Simulation summary

According to HSE06-D3(BJ)//r²SCAN+rVV10, the reaction O-H* + Ti(OiPr)4 → O-Ti(OiPr)3* + iPrOH (first ligand exchange) on hydroxylated anatase TiO2(001) surface with a terminal OH density of 4.7 nm⁻² (surface cell area 1.28 nm²) (remark: r2SCAN+rVV10 missed its lab check on barriers; a barrierless path may exist; a lower path may exist; the path ends above the lowest product, and the step's own rise may be far lower) has an overall barrier height, largest energy difference between any state and a later, higher one, counting desorption of 0.89 eV.

At the rev-vdW-DF2 level, inward diffusion of C at the W(100) surface (1.2 C atoms/nm², from its most stable site on the surface to that up to 2.15 Å deep) (remark: this method missed its lab check) shows an overall classical barrier height (ZPE excluded) of 2.68 eV, a zero-point energy correction to the barrier of -0.03 eV and a rate prefactor ν at 300 °C of 1.1e+13 s⁻¹.

At the RPBE on rescaled rev-vdW-DF2 geometries level, S diffusion toward the bulk at the Ti(0001) surface (1.9 S nm⁻², initial state: lowest-energy site ≤ 2.15 Å deep, final state: lowest-energy site 2.15–4.3 Å deep) (remark: not checked against measurements; magnetic, but relaxed without spin) shows an overall classical barrier height (ZPE excluded) of 1.37 eV.

According to rev-vdW-DF2, inward diffusive transport of H at the mixed Co–Si termination of CoSi2(110) (weakest-bound H_ads of 8 per cell (9.9 atoms nm⁻²), starting in the first 2.15 Å below the surface and ending 2.15–4.3 Å below it, both at minimum-energy sites, coadsorbates staying on the surface) (remark: not checked against measurements) has an overall classical barrier height (ZPE excluded) of 0.29 eV, a zero-point energy correction to the barrier of -0.02 eV and a rate prefactor ν at 300 °C of 8.6e+12 s⁻¹.